Computed values

We ran Boltzmann transport at a constant relaxation time (r²SCAN's bands fitted to HSE06's, without spin-orbit coupling) on NaScS2 (space group R-3m, No. 166) (temperature: 300, bands: hse06, doping: 18) and found that its Seebeck coefficient with 10¹⁸ holes per cm³ at 300 K from the bands alone is 560 μV/K, its conductivity mass with 10¹⁸ holes per cm³ at 300 K is 0.72 mₑ, its complexity factor with 10¹⁸ holes per cm³ at 300 K is 3.6, its peak power factor with holes at 300 K for 10 fs is 13.4 μW/(cm K²), its peak power factor with holes at 300 K for 10 fs along the best axis is 19.8 μW/(cm K²) and its ratio of the best axis's peak power factor with holes at 300 K to the worst axis's at that doping is 35.5.